First-principles data

CuFeO(PO₄) (Pnma) was studied in r2SCAN+U, where its electric field gradient Vzz at P equals -1.32 ×10²¹ V/m² and its asymmetry parameter of the electric field gradient at P equals 0.94. Hf₃Cu₄Sn₄ (I4̄2m) was studied in r²SCAN, where its electric field gradient Vzz at Cu equals 0.59 ×10²¹ V/m², its asymmetry parameter of the electric field gradient at Cu equals 0.61, its magnitude of the Cu quadrupole coupling constant equals 3.14 MHz and its highest NQR transition frequency for Cu equals 1.66 MHz. Sc₅ZrN₄ (C2/m) was studied in r²SCAN, where its electric field gradient Vzz at Zr equals -1.39 ×10²¹ V/m², its asymmetry parameter of the electric field gradient at Zr equals 0.09, its magnitude of the Zr quadrupole coupling constant equals 5.93 MHz and its highest NQR transition frequency for Zr equals 1.78 MHz. Within r²SCAN, AgPd5Se8 (F-43m) is found to have an electric field gradient Vzz at Ag of 0.00 ×10²¹ V/m². Within r²SCAN, RhSnRuO6 (P42nm) is found to have an electric field gradient Vzz at Rh of -6.41 ×10²¹ V/m², an asymmetry parameter of the electric field gradient at Rh of 0.61, an electric field gradient Vzz at Sn of 8.13 ×10²¹ V/m², an asymmetry parameter of the electric field gradient at Sn of 0.12, an electric field gradient Vzz at Ru of 16.5 ×10²¹ V/m² and an asymmetry parameter of the electric field gradient at Ru of 0.13. Within r²SCAN, BaAg2SiS4 (I222) is found to have an electric field gradient Vzz at Ag of -12.6 ×10²¹ V/m², an asymmetry parameter of the electric field gradient at Ag of 0.72, an electric field gradient Vzz at Ba of -3.51 ×10²¹ V/m², an asymmetry parameter of the electric field gradient at Ba of 0.46, a magnitude of the Ba quadrupole coupling constant of 20.0 MHz and a highest NQR transition frequency for Ba of 10.4 MHz. LaHgO2Cl (P21/m) was studied in r²SCAN, where its electric field gradient Vzz at La equals -17.7 ×10²¹ V/m², its asymmetry parameter of the electric field gradient at La equals 0.10, its magnitude of the La quadrupole coupling constant equals 88.4 MHz, its highest NQR transition frequency for La equals 18.9 MHz, its electric field gradient Vzz at Cl equals 3.26 ×10²¹ V/m² and its asymmetry parameter of the electric field gradient at Cl equals 0.65. Within r²SCAN, MnPt3Zn (C2/c) is found to have an electric field gradient Vzz at Mn of -2.79 ×10²¹ V/m², an asymmetry parameter of the electric field gradient at Mn of 0.20, a magnitude of the Mn quadrupole coupling constant of 22.3 MHz, a highest NQR transition frequency for Mn of 6.64 MHz, an electric field gradient Vzz at Zn of -2.63 ×10²¹ V/m² and an asymmetry parameter of the electric field gradient at Zn of 0.07. CsTlTe (C2/m) was studied in r2SCAN+rVV10, where its electric field gradient Vzz at Cs equals -6.00 ×10²¹ V/m², its asymmetry parameter of the electric field gradient at Cs equals 0.11, its magnitude of the Cs quadrupole coupling constant equals 0.498 MHz, its highest NQR transition frequency for Cs equals 0.106 MHz, its electric field gradient Vzz at Tl equals -2.96 ×10²¹ V/m² and its asymmetry parameter of the electric field gradient at Tl equals 0.90. Hf₄Mn₃Ru (P4/mmm) was studied in r²SCAN, where its electric field gradient Vzz at Ru equals -1.52 ×10²¹ V/m², its asymmetry parameter of the electric field gradient at Ru equals 0.00, its magnitude of the Ru quadrupole coupling constant equals 16.9 MHz and its highest NQR transition frequency for Ru equals 5.06 MHz. HfTiInN (P3̄m1) was studied in r²SCAN, where its electric field gradient Vzz at Hf equals 9.50 ×10²¹ V/m², its asymmetry parameter of the electric field gradient at Hf equals 0.00, its magnitude of the Hf quadrupole coupling constant equals 774 MHz, its highest NQR transition frequency for Hf equals 166 MHz, its electric field gradient Vzz at Ti equals 1.77 ×10²¹ V/m² and its asymmetry parameter of the electric field gradient at Ti equals 0.00. Within r2SCAN+rVV10, Li₃PaTi₂Te₆ (C2/m) is found to have an electric field gradient Vzz at Ti of 3.40 ×10²¹ V/m², an asymmetry parameter of the electric field gradient at Ti of 0.23, a magnitude of the Ti quadrupole coupling constant of 20.3 MHz and a highest NQR transition frequency for Ti of 4.33 MHz.